Ta2P3 in P-6m2 | optPBE-vdW (remark: without LO-TO splitting) | ω_max(Γ) 504 cm⁻¹
VInCaF6 in P312, -1.5% uniaxial strain parallel to [0001] | HSEsol (remark: without LO-TO splitting) | ω_max(Γ) 517 cm⁻¹
Xe in P6_3/mmc, at p = 1.5 GPa | DFT (LDA) (remark: without LO-TO splitting) | ω_max(Γ) 78 cm⁻¹
KAsF4 in C2 | r2SCAN+D3(BJ)-ATM (remark: without LO-TO splitting) | ω_max(Γ) 618 cm⁻¹